compound; space group; case; functional; remark; result
triclinic O6PdPtSe2; P-1; ε = -3% along [001], all other strain components zero; HSE06; -; calculated electronic band gap 2.50 eV
monoclinic Au5Cr; C2/m; -; BEEF-vdW; -; magnetic moment 0.00 μ_B/atom
thiourea phase V (thiocarbamide); -; at p = 4 GPa; SG4; doubtful; directionally averaged hole effective mass (harmonic mean) 1.025 m_e
monoclinic Cd2CsNa2O4Rb; C2; +1.2% isotropic strain within the (001) plane; HSE06; -; calculated electronic band gap 2.63 eV